Simulation summary

[HSEsol] Mo2NbNi2Ti7 (I4mm, #107): average volume per atom = 14.9 Å3/atom
[DFT (PBEsol)] AsCSb2Zr4 (P-3m1, #164): average volume per atom = 19.5 Å3/atom
[HSE06 hybrid DFT] Ir3Mg2Zn3 (Amm2, #38), neutral zinc vacancy (V(Zn)) (12-fold site), 24-atom supercell, elemental reference states (remark: doubtful: it includes the strain energy of another functional's geometry): E_f = 3.02 eV
[DFT (PBEsol)] Hf2Zr2O (P4/mmm), neutral Hf vacancy (12-fold site), 40-atom cell, from the pure elements: E_f = 2.79 eV
[DFT (PBEsol)] ceria (CeO2) (Fm-3m, #225): calculated VBM–CBM gap = 1.97 eV; vs measured: band gap 3.2 eV (bulk)
[HSE06 hybrid DFT] AuMg2Rh (P4/mmm, #123), neutral antisite magnesium on the rhodium sublattice (Mg(Rh)), 32-atom supercell, elemental reference states (remark: doubtful: it includes the strain energy of another functional's geometry): E_f = 1.70 eV
[HSE06 hybrid DFT] C5TiZr4 (I4/mmm, #139), (110)-oriented surface, slab thickness = 9.2 Å: work function Φ = 4.05 eV
[r2SCAN+D3(BJ)] S2V3 (I4/mmm, #139), sheet, 3-layer-thick film: calculated VBM–CBM gap = 0.00 eV
[r2SCAN meta-GGA] AuCo2Hf2 (P4/mbm, #127), (101)-oriented surface, slab thickness = 10.2 Å: work function Φ = 3.74 eV
[DFT (PBEsol)] Ca3Sr4, (110) film, t_film ≈ 10 Å, surface ∥ parent {110}_cubic, outermost Ca → Ba: average nearest-neighbor distance ⟨dNN⟩ = 3.876 Å, out-of-plane distance between the outermost atoms = 6.878 Å, minimum distance d_min from a substitution site to any atom in the rest of the slab = 3.926 Å
[DFT (PBEsol)] AlHf2N MAX phase, neutral nitrogen vacancy (V(N)), calculated in a cell of 32 atoms: near-Fermi-level density of states (DOS, window half-width ≈ 0.4 eV) = 0.453 states/eV per atom
[PET-OMat-S (machine-learned potential)] Cu5Pt2 (C2/c, #15), (001)-oriented surface, slab thickness = 17.0 Å: surface energy σ = 1.86 J/m2
[DFT (PBEsol)] Pb2SSe (Pm, #6), bromine atom occupying a sulfur lattice site (Br(S)) (site 2 of 3), 1/6 substitution: a = 6.051 Å, lattice parameter b = 6.032 Å, c = 9.487 Å, mean distance between the dopant and its 6 nearest neighbours = 3.188 Å, change in average atomic volume = 1.788 %
[BEEF-vdW] Ba2N2Ni (I4/mmm, #139), (001)-oriented surface, slab thickness = 12.6 Å: work function Φ = 2.19 eV
[vdW-DF3-opt1] Se6Ti2Zr (C2/m, #12), sheet, 1 ML: near-Fermi-level density of states (DOS, window half-width ≈ 0.2 eV) = 0.260 states/eV per atom
[r2SCAN meta-GGA] Be2LiNaSb2 (P4mm, #99): calculated VBM–CBM gap = 0.90 eV
[HISS] Pt9Sc2Y (P4/mmm, #123), tungsten atom occupying a scandium lattice site (W(Sc)), 1/4 substitution: near-Fermi-level density of states (DOS, window half-width ≈ 0.4 eV) = 0.364 states/eV per atom
[DFT (PBEsol)] AgInTe2 (P3m1): near-Fermi-level density of states (DOS, window half-width ≈ 0.2 eV) = 0.180 states/eV per atom, average Fermi velocity = 2.883 10⁵ m/s
[HSE06 hybrid DFT] HgNa2Se2 (I4/mmm, #139), lead atom occupying a sodium lattice site (Pb(Na)), 1/10 substitution: calculated widest band gap in the vicinity of the Fermi level = 1.125 eV, calculated energy separation between the highest filled and lowest empty states = 0.425 eV, net magnetic moment of the simulation cell (spin only) = 1 μB, maximum local spin moment = 0.185 μB
[PET-OMAD-S (machine-learned potential)] Cs5KS6 (Amm2): polycrystalline transverse sound velocity = 1.412 km s⁻¹, Debye temperature ΘD from the average sound velocity = 141.8 K
[HSE06 hybrid DFT] Ge5Sn3 (Pmm2, #25), neutral germanium vacancy (V(Ge)) (site 3 of 3), in the tin-rich limit, using a cell of 32 atoms (remark: doubtful: it includes the strain energy of another functional's geometry): E_f = 1.70 eV
[HISS] GeNi5S2 (I4/mmm, #139), sheet, 1 ML: calculated VBM–CBM gap = 0.00 eV
[HISS] Al2B2CaO7 (R32, #155), tin atom occupying an aluminum lattice site (Sn(Al)), 1/8 substitution (remark: doubtful: the cell isn't fully relaxed): calculated widest band gap in the vicinity of the Fermi level = 2.820 eV, calculated energy separation between the highest filled and lowest empty states = 2.498 eV, net magnetic moment of the simulation cell (spin only) = 1 μB, maximum local spin moment = 0.193 μB
[r2SCAN+D4] As3Ba2Cd2 (C2/m, #12), neutral arsenic vacancy (V(As)) (7-fold site), calculated in a cell of 42 atoms (remark: doubtful: the moment doesn't fit the electron count, so bands are partly filled on this k-mesh): calculated widest band gap in the vicinity of the Fermi level = 0.396 eV, calculated energy separation between the highest filled and lowest empty states = 0.000 eV